Calculated properties

According to DFT (r2SCAN), AlTi$_4$SiN$_2$ in Amm2 has a crystallographic density D$_x$ of 4.57 g/cm³, a formation energy with respect to competing phases of 140 meV atom⁻¹, a cohesive energy per atom of 5.78 eV/atom and a density of states at the Fermi level of 0.47 per eV per atom.
According to DFT (r2SCAN), Hf$_{16}$N$_{15}$ in Im-3m has a crystallographic density D$_x$ of 13.74 g/cm³, a formation energy with respect to competing phases of 32 meV atom⁻¹, a cohesive energy per atom of 7.44 eV/atom and a density of states at the Fermi level of 0.25 per eV per atom.